DFT results

DFT-r2SCAN gives the (0001) MnPt2Ni9 surface (P-3m1, trigonal) (12.4 Å thick film) a net magnetization of 0.97 Bohr magnetons per atom.
PBEsol+U gives Zn3NiO4 (Cmmm) (remark: not the ground state) a net magnetization of 0.25 Bohr magnetons per atom.
DFT-r2SCAN predicts that the (001) surface of CoPd2 (I4/mmm) (22.2 Å film) has a net magnetization of 0.92 Bohr magnetons per atom.
DFT-PBEsol predicts that the (100) surface of Mn2Fe3Ni2 (C2/m) (4.9 Å film) (remark: not the ground state) has a net magnetization of 1.15 Bohr magnetons per atom.
DFT-r2SCAN gives the (110) Fe2Ir3Zn surface (P4/mmm, tetragonal) (5.7 Å thick film) a net magnetization of 1.36 Bohr magnetons per atom.
PBEsol+U gives Ca3RuFe2O9 (P-3m1, trigonal) a net magnetization of 0.76 Bohr magnetons per atom.
GAM predicts that the (100) Co2PtPd surface (P4/nmm, tetragonal) (6.6 Å thick film) has a net magnetization of 1.19 Bohr magnetons per atom.
DFT-PBEsol predicts that Mn5Co (Cmmm) (remark: doubtful) has a net magnetization of 0.01 Bohr magnetons per atom.
DFT-HSE06 predicts that GdCuGe (P63/mmc, hexagonal) has a net magnetization of 2.36 Bohr magnetons per atom.
DFT-PBEsol predicts that the (110) Rh2NiAl surface (Fm-3m, cubic) (8.3 Å thick film) has a net magnetization of 0.34 Bohr magnetons per atom.
HSEsol gives the (110) Ti4CoZn3 surface (P4/mmm, tetragonal) (10.7 Å thick film) a net magnetization of 0.39 Bohr magnetons per atom.
DFT-PBEsol predicts that the (111) Rb2ReBr6 surface (Fm-3m, cubic) (12.1 Å thick film) (remark: not the ground state) has a net magnetization of 0.33 Bohr magnetons per atom.
DFT-PBEsol gives La2FeGaC (P4/mmm, tetragonal) a net magnetization of 0.06 Bohr magnetons per atom.
DFT-PBEsol gives the (11-20) MnMoP2 surface (P63/mmc, hexagonal) (8.0 Å thick film) (remark: doubtful) a net magnetization of 0.10 Bohr magnetons per atom.
DFT-PBEsol predicts that the (110) MgFe4Rh5 surface (P4/mmm, tetragonal) (4.2 Å thick film) has a net magnetization of 1.70 Bohr magnetons per atom.
mBEEF gives NpO2F2 (R-3m, rhombohedral) a net magnetization of 0.20 Bohr magnetons per atom.
mBEEF gives UPt (R-3m, rhombohedral) a net magnetization of 0.23 Bohr magnetons per atom. Experiment gives UPt (phase not stated) a saturation moment per atom of 0.25 μB.
HSEsol predicts that a (001)-oriented film of Ti2MoGe2Si4 (thickness ≈ 13 Å, indices referred to the ordered cell, Sn substituted for the outermost Si) has a net magnetization of 0.18 Bohr magnetons per atom.
DFT-HSE06 gives the (100) FePt2Ni surface (I-4m2, tetragonal) (7.4 Å thick film) a net magnetization of 1.30 Bohr magnetons per atom.
HSE06+SOC predicts that KCoCl3 (P63/mmc, hexagonal) has a net magnetization of 0.60 Bohr magnetons per atom.
DFT-HSE06 predicts that a (10-10)-oriented film of Hf2Si (~12 Å thick, outermost Hf replaced by Ti) has a net magnetization of 0.21 Bohr magnetons per atom.
r2SCAN+rVV10 predicts that the (100) Cs2RbMnO4 surface (Imm2, orthorhombic) (9.4 Å thick film) has a net magnetization of 0.25 Bohr magnetons per atom.
r2SCAN+SOC gives DyVO4 (I41/a, tetragonal) a net magnetization of 0.83 Bohr magnetons per atom.
DFT-PBEsol gives the (100) Rh6CoPt2 surface (C2/m, monoclinic) (16.2 Å thick film) a net magnetization of 0.32 Bohr magnetons per atom.
DFT-PBEsol predicts that Ta6CrGa (Pm-3, cubic) has a net magnetization of 0.09 Bohr magnetons per atom.
DFT-PBEsol gives the (010) W2Mo2Co surface (Cm, monoclinic) (9.4 Å thick film) (remark: doubtful) a net magnetization of 0.03 Bohr magnetons per atom.
DFT-PBEsol gives Cs2TlRuF6 (Fm-3m, cubic) a net magnetization of 0.10 Bohr magnetons per atom.
DFT (LDA) predicts that the (110) Zr2TaFe surface (P4mm, tetragonal) (6.6 Å thick film) has a net magnetization of 0.00 Bohr magnetons per atom.
HSEsol gives the (100) surface of Co2Pt (C2/m) (15.4 Å film) a net magnetization of 1.55 Bohr magnetons per atom.
DFT-PBEsol predicts that the (10-10) UPdSn surface (P63/mmc, hexagonal) (4.3 Å thick film) has a net magnetization of 1.00 Bohr magnetons per atom.
DFT-PBEsol predicts that NaRuPb2O6 (P21/c, monoclinic) has a net magnetization of 0.10 Bohr magnetons per atom.
LAK gives VCrGe2O8 (Imm2, orthorhombic) a net magnetization of 0.25 Bohr magnetons per atom.